## Mg<sub>2</sub>Zr<sub>6</sub>Co<sub>3</sub>Ru<sub>5</sub> (space group No. 6)
DFT-PBEsol results
formation energy: -0.43 eV/atom

## ordered Sn<sub>0.5</sub>Si<sub>0.5</sub>Pb<sub>2</sub> (space group No. 8)
SevenNet-l3i5 (machine-learned potential) results
remark: doubtful: it relaxed to a cell whose proportions differ from the given one's by over 8%
shear modulus (Hill average): 3.84 GPa
Young's modulus (Hill average): 11.07 GPa
highest zone-centre vibration of the computed cell: 269.8 cm⁻¹
Poisson's ratio (Hill average): 0.442
longitudinal speed of sound in a polycrystal: 2.288 km/s
transverse speed of sound in a polycrystal: 0.739 km/s

## Ni3Cu5In4 (space group P-3m1), (10-10) surface, 7.4 Å film
r2SCAN+rVV10 results
work function: 4.50 eV

## MgLa<sub>2</sub>Cu<sub>3</sub>Zn<sub>4</sub> (space group No. 115), V<sub>Zn</sub>[0] center (site 2 of 3), 40-atom supercell, elemental reference states
DFT (r2SCAN) results
formation energy: 1.24 eV

## MoSeTe (space group No. 164), V<sub>Se</sub>[0] center (site 2 of 2), 36-atom simulation cell
hybrid DFT (HSE06) results
calculated gap between filled and empty levels: 0.000 eV

## BaLaBi (space group No. 139)
hybrid DFT (HSE06) results
density of states within about 0.4 eV of the Fermi level: 0.919 states/eV per atom

## (010) Al<sub>3</sub>BNP<sub>3</sub> surface (space group No. 8), 8.7 Å thick film
DFT-PBEsol results
ionization potential: 5.21 eV

## MnAl6Si2 (space group P-62m), (10-10) surface, 17.7 Å film
DFT (LDA) results
remark: doubtful: it includes the strain energy of another functional's geometry
surface energy: 1.11 J/m2

## Hf<sub>2</sub>ZrS<sub>4</sub>Se<sub>2</sub> (space group No. 8), two-dimensional (2D) nanosheet, 1-layer slab
r2SCAN+rVV10 results
ionization potential: 6.25 eV

## Ge<sub>2</sub>BiGaTe<sub>5</sub> (space group No. 160), Bi<sub>i</sub>[0] center, 36-atom simulation cell
HSE03 results
density of states within about 0.4 eV of the Fermi level: 0.279 states/eV per atom

## AgCrTeF<sub>2</sub> (space group No. 10)
DFT-PBEsol results
lattice constant a: 3.906 Å
lattice constant b: 5.723 Å
lattice constant c: 3.908 Å

## Te2As2S (space group R-3m), sheet, 2 layers
HSE06+D3 results
ionization potential: 5.07 eV

## Pd<sub>2</sub>AuSe<sub>3</sub> (space group No. 164), V<sub>Au</sub>[0] center, 36-atom supercell, elemental reference states
TM results
remark: doubtful: it includes the strain energy of another functional's geometry
formation energy: 0.43 eV

## MoPt<sub>4</sub> (space group No. 87)
DFT (LDA) results
calculated band gap: 0.00 eV

## (0001) VRh<sub>3</sub> surface (space group No. 194), 8.5 Å thick film
hybrid DFT (HSE06) results
calculated band gap: 0.00 eV

## Mg2Zn5FeSe4Te4 (space group P3m1), middle pair
DFT (r2SCAN) results
calculated widest gap near the Fermi level: 0.574 eV
calculated gap between filled and empty levels: 0.000 eV